Calculations on C on As's site in Ba2Sr3As4 (P21/c) (site 4e at 0.0 0.11 0.61) with r²SCAN+rVV10 with HSE06 band edges yield an emission FWHM at room temperature for hole capture in charge state -1 of 0.30 eV.
Calculations on Al_i in WZ AlAs with r²SCAN with HSE06 band edges (remark: further charges may be stable) yield a photoluminescence linewidth at room temperature for recombination of a conduction-band electron with the defect in charge state +2 of 0.21 eV.
With r2SCAN meta-GGA, we obtain for As2CaRu2 (103) (I4/mmm, No. 139) (terminated by Ru over As) a mean of the two principal surface stresses (tension positive) of 0.9 N/m.
With r²SCAN+rVV10, we obtain for a self-trapped hole (STH) in L-FOSb a trapping energy E_trap of 0.21 eV, an energy level above the valence band maximum of 1.28 eV, a strain energy of the distorted lattice of 1.07 eV and an activation energy for hopping of 0.15 eV.
With r2SCAN meta-GGA, we obtain for Ag3AuF8 (001) (C222, No. 21) (terminated by half a plane of AgF2 over Ag) an atom-projected moment m of the Ag atoms closest to the surface of 0.14 μB.
With r²SCAN with HSE06 band edges, we obtain for Al_Li in α-spodumene (AlLiO6Si2) (growth conditions giving the lowest defect formation energy) a formation energy at the VBM for charge state +2 of -6.14 eV, a formation energy at the VBM for charge state +1 of -0.78 eV, a formation energy at the VBM for charge state 0 of 4.85 eV, a formation energy at the VBM for charge state -1 of 11.87 eV, a formation energy at the VBM for charge state -2 of 17.64 eV and a formation energy at the VBM for charge state -3 of 25.25 eV.
With r²SCAN with HSE06 band edges, we obtain for Au vacancy in BaAu2P4 (Fddd) (in the growth that favours it most) a defect formation energy with EF halfway between the VBM and CBM of 0.77 eV.
Calculations on N_O–H_i in α-quartz GeO2 with HSE06 hybrid DFT yield a spin magnetic moment in the +2 charge state of 0 μB, a spin magnetic moment in the +1 charge state of 1 μB and a spin magnetic moment in the 0 charge state of 0 μB.